Q: What does PBE0-D3(BJ) give for the gas-phase reaction Cu(nacnac)(PH3) → Cu(nacnac) + PH3 (nacnac: N,N'-dimethyl-2,4-pentanediiminato) (remark: this method missed its lab check)?
A: The bond dissociation energy at 298 K (as an enthalpy) is 111.5 kJ mol⁻¹ and the reaction entropy change at 298 K, 1 bar is 128 J/(mol K).